Sn₇Ge₁₆TaO₄₈ (C2)
functional: DFT-r2SCAN
density: 5.05 g cm⁻³
ΔE vs. competing phases: 89 meV atom⁻¹
crystal binding energy relative to isolated atoms: 4.98 eV/atom
total density of states (TDOS) at EF: 0.04 per eV per atom

Sn₉Mg₃Ba (C2/m)
functional: DFT-r2SCAN
density: 5.95 g cm⁻³
ΔE vs. competing phases: 167 meV atom⁻¹
crystal binding energy relative to isolated atoms: 2.90 eV/atom
total density of states (TDOS) at EF: 0.50 per eV per atom

Bi₈S₃ (R-3m)
functional: r2SCAN+rVV10
density: 8.67 g cm⁻³
ΔE vs. competing phases: 37 meV atom⁻¹
crystal binding energy relative to isolated atoms: 2.86 eV/atom
total density of states (TDOS) at EF: 0.06 per eV per atom

β-germanium telluride
functional: DFT-r2SCAN
density: 6.23 g cm⁻³
ΔE vs. competing phases: 70 meV atom⁻¹
crystal binding energy relative to isolated atoms: 3.07 eV/atom
experiment: density 6.16 g/cm³ (cubic, 298 K); GeTe (R3m): cohesive energy 589 kJ/mol (heats of formation)

B33 HfPt (Cmcm)
functional: DFT-r2SCAN
density: 16.63 g cm⁻³
ΔE vs. competing phases: -139 meV atom⁻¹
crystal binding energy relative to isolated atoms: 7.24 eV/atom
total density of states (TDOS) at EF: 0.40 per eV per atom

zirconium disilicide (Cmcm)
functional: DFT-r2SCAN
density: 4.87 g cm⁻³
ΔE vs. competing phases: -2 meV atom⁻¹
crystal binding energy relative to isolated atoms: 5.66 eV/atom
total density of states (TDOS) at EF: 0.21 per eV per atom
experiment: density 4860 kg/m³ (orthorhombic)

Al₁₆Pd₇Zr₆ (Fm-3m)
functional: r2SCAN+rVV10
density: 6.09 g cm⁻³
ΔE vs. competing phases: -23 meV atom⁻¹
crystal binding energy relative to isolated atoms: 5.17 eV/atom
total density of states (TDOS) at EF: 0.26 per eV per atom

ReUB₃ (P6₃/mmc)
functional: DFT-r2SCAN
density: 13.37 g cm⁻³
ΔE vs. competing phases: -30 meV atom⁻¹
crystal binding energy relative to isolated atoms: 6.89 eV/atom
total density of states (TDOS) at EF: 0.47 per eV per atom

Ni₂Si₃ (Pnma)
functional: DFT-r2SCAN
density: 5.19 g cm⁻³
ΔE vs. competing phases: 184 meV atom⁻¹
crystal binding energy relative to isolated atoms: 4.88 eV/atom
total density of states (TDOS) at EF: 0.20 per eV per atom

Cs4MgBr6 (R-3c)
functional: r2SCAN+rVV10
density: 3.97 g cm⁻³
ΔE vs. competing phases: 23 meV atom⁻¹
crystal binding energy relative to isolated atoms: 3.22 eV/atom

As₂TeS₆ (C2/m)
functional: r2SCAN+D4
density: 4.05 g cm⁻³
ΔE vs. competing phases: 167 meV atom⁻¹
total density of states (TDOS) at EF: 0.51 per eV per atom

Hg₂Mg₃Se₅ (I-4m2)
functional: r2SCAN+rVV10
density: 5.31 g cm⁻³
ΔE vs. competing phases: 29 meV atom⁻¹
crystal binding energy relative to isolated atoms: 2.99 eV/atom

Zn₄CdTe₅ (P3m1)
functional: r2SCAN+rVV10
density: 5.73 g cm⁻³
ΔE vs. competing phases: 18 meV atom⁻¹
crystal binding energy relative to isolated atoms: 2.57 eV/atom

Ga₈Zn₃Mg₃ (Immm)
functional: DFT-r2SCAN
density: 5.62 g cm⁻³
ΔE vs. competing phases: 51 meV atom⁻¹
crystal binding energy relative to isolated atoms: 2.36 eV/atom
total density of states (TDOS) at EF: 0.31 per eV per atom

Cu₁₀MgSr (Pmmm)
functional: DFT-r2SCAN
density: 7.09 g cm⁻³
ΔE vs. competing phases: 29 meV atom⁻¹
crystal binding energy relative to isolated atoms: 3.57 eV/atom
total density of states (TDOS) at EF: 0.30 per eV per atom

Nb₂NiMg₂O₈ (C2/c)
functional: DFT-r2SCAN
density: 4.95 g cm⁻³
ΔE vs. competing phases: 29 meV atom⁻¹
crystal binding energy relative to isolated atoms: 6.05 eV/atom

Sc₅Sb₃ (P6₃/mcm)
functional: DFT-r2SCAN
density: 5.35 g cm⁻³
ΔE vs. competing phases: 10 meV atom⁻¹
crystal binding energy relative to isolated atoms: 4.43 eV/atom
total density of states (TDOS) at EF: 0.61 per eV per atom

In₁₅AuSe₁₆S₈ (Cm)
functional: r2SCAN+rVV10
density: 4.45 g cm⁻³
ΔE vs. competing phases: 126 meV atom⁻¹
crystal binding energy relative to isolated atoms: 3.33 eV/atom

Ni₈Sn₇GeB₁₆O₄₈ (R-3)
functional: r2SCAN+U
density: 5.13 g cm⁻³
ΔE vs. competing phases: 4 meV atom⁻¹

BaPd2Sb (Pnma)
functional: DFT-r2SCAN
density: 8.09 g cm⁻³
ΔE vs. competing phases: 20 meV atom⁻¹
crystal binding energy relative to isolated atoms: 4.01 eV/atom
total density of states (TDOS) at EF: 0.30 per eV per atom

MgLi₄Sb₂ (R-3m)
functional: r2SCAN+rVV10
density: 3.52 g cm⁻³
ΔE vs. competing phases: 43 meV atom⁻¹
crystal binding energy relative to isolated atoms: 2.65 eV/atom

InBi₃O₆ (R-3)
functional: r2SCAN+rVV10
density: 8.57 g cm⁻³
ΔE vs. competing phases: 67 meV atom⁻¹
crystal binding energy relative to isolated atoms: 4.16 eV/atom

hafnium monochloride (R-3m)
functional: DFT-r2SCAN
density: 7.85 g cm⁻³
ΔE vs. competing phases: -134 meV atom⁻¹
crystal binding energy relative to isolated atoms: 5.31 eV/atom
total density of states (TDOS) at EF: 0.17 per eV per atom

Y₄PbN₃ (P6₃/mmc)
functional: DFT-r2SCAN
density: 7.03 g cm⁻³
ΔE vs. competing phases: 17 meV atom⁻¹
crystal binding energy relative to isolated atoms: 5.83 eV/atom
total density of states (TDOS) at EF: 0.16 per eV per atom

strontium zirconate (Pnma)
functional: DFT-r2SCAN
density: 5.43 g cm⁻³
ΔE vs. competing phases: -38 meV atom⁻¹
crystal binding energy relative to isolated atoms: 6.78 eV/atom
experiment: density 5.52 g/cm³ (theoretical (X-ray) density, alternative report)

VCeN₂ (Pmmn)
functional: DFT-r2SCAN
density: 7.48 g cm⁻³
ΔE vs. competing phases: 39 meV atom⁻¹
crystal binding energy relative to isolated atoms: 6.04 eV/atom
total density of states (TDOS) at EF: 0.60 per eV per atom

NdRbS₂ (R-3m)
functional: r2SCAN+rVV10
density: 4.20 g cm⁻³
ΔE vs. competing phases: -161 meV atom⁻¹

IrNdGe (Pnma)
functional: DFT-r2SCAN
density: 11.30 g cm⁻³
ΔE vs. competing phases: 10 meV atom⁻¹
total density of states (TDOS) at EF: 0.56 per eV per atom

PtNiGe₂ (P2₁/m)
functional: DFT-r2SCAN
density: 11.12 g cm⁻³
ΔE vs. competing phases: -11 meV atom⁻¹
crystal binding energy relative to isolated atoms: 4.90 eV/atom
total density of states (TDOS) at EF: 0.38 per eV per atom

K2NiF4-type ZrBa₂O₄
functional: DFT-PBEsol
density: 6.16 g cm⁻³
ΔE vs. competing phases: -10 meV atom⁻¹

Nb₅Ba₆S₁₇ (P1)
functional: DFT-r2SCAN
density: 4.32 g cm⁻³
ΔE vs. competing phases: 32 meV atom⁻¹
crystal binding energy relative to isolated atoms: 5.11 eV/atom

filled β-Mn-type Pt₂Mo₃N
functional: DFT-r2SCAN
density: 14.29 g cm⁻³
ΔE vs. competing phases: 3 meV atom⁻¹
crystal binding energy relative to isolated atoms: 5.92 eV/atom
total density of states (TDOS) at EF: 0.22 per eV per atom